First-principles data

r²SCANh predicts that Bi2 Li4 Sr1 (space group P6_3/mmc) has a volume of 24.6 Å³/atom.
rev-vdW-DF2 predicts that Hf2SeBr5 (space group Cm) has a largest atomic moment of 0.22 μB, a magnetisation of 0.05 T, a size of the spin polarisation at Fermi level of 14 % and a lead of parallel spins over the best other order of 10 meV per magnetic atom.
r²SCAN+rVV10 gives Co1 H1 La1 Si1 (space group P4/nmm) a density of 6.02 g/cm³, an energy above competing phases of -12 meV/atom, a cohesive energy of 4.80 eV/atom and a states at Fermi level of 0.47 per eV per atom.
r²SCAN gives Cu1 H2 Rh3 (space group R-3m) a density of 10.65 g/cm³, a cohesive energy of 4.09 eV/atom and a states at Fermi level of 0.705 per eV per atom.
r²SCAN gives As1 P2 Rb1 Zn4 (space group R-3m) a hole mass in the heaviest direction of 5.85 mₑ, a holes' distance to the next band at their edge of 0.00 eV, an electrons' least distance to the next band, among the states near their edge of 0.46 eV, a holes' least distance to the next band, among the states near their edge of 0.00 eV and a complexity factor of the electrons of 8.2.
r²SCAN+rVV10 predicts that CsHICl (space group Pbcm) has a magnetic moment of 0.00 μB/atom.
r²SCAN gives Ba5 H2 I4 S2 (space group Cmcm) a density of 4.39 g/cm³, an energy above competing phases of 141 meV/atom and a cohesive energy of 3.74 eV/atom.
r²SCAN predicts that As3 Ba2 Cu1 Mn2 (space group P6_3/mmc) has a formation energy of -0.91 eV/atom.